The (001) face of orthorhombic ZnNi5Pt6 (#71) (11.4 Å film) was studied in DFT (PBEsol), where its mean nearest-neighbour distance equals 2.574 Å, its separation of the film's two opposite outermost atomic planes equals 9.487 Å and its shortest interatomic distance equals 2.528 Å. Within r2SCAN meta-GGA, the (11-20) surface of Ta2AlC (R3m) (6.1 Å film) is found to have a mean nearest-neighbour distance of 2.226 Å, a separation of the film's two opposite outermost atomic planes of 4.580 Å and a shortest interatomic distance of 2.027 Å. tetragonal Pd8Ru (#139) was studied in r2SCAN meta-GGA (remark: doubtful: the cells may be in different spin or electronic states, so their differences needn't come from the stated change), where its mean nearest-neighbour distance equals 2.744 Å, its lattice parameter a equals 8.313 Å, its unit-cell edge length c equals 3.913 Å and its mean interatomic distance between palladium and its 12 nearest neighbouring atoms equals 2.772 Å. Within DFT (PBEsol), a (10-10)-oriented film of Al5V (about 13 Å thick ({11-20} on the underlying hexagonal axes), with Ga for the outermost Al) is found to have a mean nearest-neighbour distance of 2.685 Å, a geometric thickness (center to center of the outermost atoms) of 11.29 Å and a substituent–host nearest-neighbor distance in the film of 2.705 Å. Within HSE06 hybrid DFT, the (11-20) face of rhombohedral SrLi2Na2P2 (#166) (8.8 Å film) is found to have a mean nearest-neighbour distance of 2.654 Å, a separation of the film's two opposite outermost atomic planes of 7.168 Å and a shortest interatomic distance of 2.360 Å. The (11-20) face of hexagonal BiBaLi (#194) (7.5 Å film) was studied in HSE06 hybrid DFT, where its mean nearest-neighbour distance equals 2.992 Å, its separation of the film's two opposite outermost atomic planes equals 5.011 Å and its shortest interatomic distance equals 2.670 Å. The (100) face of tetragonal Ag4Au5 (#139) (13.0 Å film) was studied in r2SCAN meta-GGA, where its mean nearest-neighbour distance equals 2.844 Å, its separation of the film's two opposite outermost atomic planes equals 11.62 Å and its shortest interatomic distance equals 2.807 Å. Within r2SCAN meta-GGA, the (10-10) face of hexagonal Pt5Mo (#189) (16.6 Å film) is found to have a mean nearest-neighbour distance of 2.712 Å, a separation of the film's two opposite outermost atomic planes of 15.12 Å and a shortest interatomic distance of 2.635 Å. Within HSE06 hybrid DFT, the (100) face of monoclinic Al3Ga2InP6 (#5) (5.9 Å film) is found to have a mean nearest-neighbour distance of 2.355 Å, a separation of the film's two opposite outermost atomic planes of 4.536 Å and a shortest interatomic distance of 2.327 Å. Within r2SCAN meta-GGA, the (110) face of tetragonal SnCd4S5 (#139) (10.9 Å film) is found to have a mean nearest-neighbour distance of 2.649 Å, a separation of the film's two opposite outermost atomic planes of 9.023 Å and a shortest interatomic distance of 2.601 Å. Within DFT (PBEsol), a (001) film of RhPt2Bi4 (about 12 Å thick (on the ordered crystal's own axes), with Sb for the outermost Bi) is found to have a mean nearest-neighbour distance of 2.654 Å, a geometric thickness (center to center of the outermost atoms) of 11.02 Å and a substituent–host nearest-neighbor distance in the film of 2.559 Å. The (10-11) face of rhombohedral SrCsBr3 (#148) (13.4 Å film) was studied in HSE06 hybrid DFT, where its mean nearest-neighbour distance equals 3.113 Å, its separation of the film's two opposite outermost atomic planes equals 13.05 Å and its shortest interatomic distance equals 2.895 Å. Within HSE06 hybrid DFT, the (010) face of orthorhombic Pb2MgSSe2 (#44) (11.8 Å film) is found to have a mean nearest-neighbour distance of 2.707 Å, a separation of the film's two opposite outermost atomic planes of 9.356 Å and a shortest interatomic distance of 2.619 Å. The (010) face of monoclinic Cu2SbTe3 (#9) (22.0 Å film) was studied in r2SCAN meta-GGA, where its mean nearest-neighbour distance equals 2.585 Å, its separation of the film's two opposite outermost atomic planes equals 19.56 Å and its shortest interatomic distance equals 2.478 Å. Within r2SCAN meta-GGA, the (010) face of monoclinic Y6CSe5 (#12) (5.9 Å film) is found to have a mean nearest-neighbour distance of 2.654 Å, a separation of the film's two opposite outermost atomic planes of 4.214 Å and a shortest interatomic distance of 2.445 Å. Within r2SCAN meta-GGA, the (010) face of monoclinic HgPb2O2Cl2 (#12) (5.8 Å film) is found to have a mean nearest-neighbour distance of 2.352 Å, a separation of the film's two opposite outermost atomic planes of 4.132 Å and a shortest interatomic distance of 1.999 Å. The (001) face of orthorhombic In4GeS3 (#59) (8.5 Å film) was studied in r2SCAN meta-GGA, where its mean nearest-neighbour distance equals 2.638 Å, its separation of the film's two opposite outermost atomic planes equals 6.811 Å and its shortest interatomic distance equals 2.575 Å. Within r2SCAN meta-GGA, the (100) surface of In2BPAs2 (Imm2) (7.6 Å film) is found to have a mean nearest-neighbour distance of 2.310 Å, a separation of the film's two opposite outermost atomic planes of 6.362 Å and a shortest interatomic distance of 1.930 Å. The (001) surface of Sr5Ga2 (C2/c) (8.1 Å film) was studied in r2SCAN meta-GGA, where its mean nearest-neighbour distance equals 3.200 Å, its separation of the film's two opposite outermost atomic planes equals 6.769 Å and its shortest interatomic distance equals 3.049 Å. Within r2SCAN meta-GGA, the (10-10) face of hexagonal Co3Y2Ge (#194) (13.4 Å film) is found to have a mean nearest-neighbour distance of 2.530 Å, a separation of the film's two opposite outermost atomic planes of 12.55 Å and a shortest interatomic distance of 2.285 Å. Within r2SCAN meta-GGA, the (001) face of tetragonal AlZr4 (#87) (6.4 Å film) is found to have a mean nearest-neighbour distance of 2.975 Å, a separation of the film's two opposite outermost atomic planes of 4.182 Å and a shortest interatomic distance of 2.958 Å. The (10-10) face of hexagonal AgAu3Pd3 (#176) (12.9 Å film) was studied in r2SCAN meta-GGA, where its mean nearest-neighbour distance equals 2.754 Å, its separation of the film's two opposite outermost atomic planes equals 11.99 Å and its shortest interatomic distance equals 2.701 Å. Within DFT (PBEsol), a (0001) film of MnAu3 (about 9 Å thick, with Cu for the outermost Au) is found to have a mean nearest-neighbour distance of 2.587 Å, a geometric thickness (center to center of the outermost atoms) of 6.703 Å and a substituent–host nearest-neighbor distance in the film of 2.606 Å. The (11-20) face of rhombohedral CrFrSe2 (#166) (7.7 Å film) was studied in r2SCAN meta-GGA, where its mean nearest-neighbour distance equals 2.764 Å, its separation of the film's two opposite outermost atomic planes equals 7.360 Å and its shortest interatomic distance equals 2.413 Å.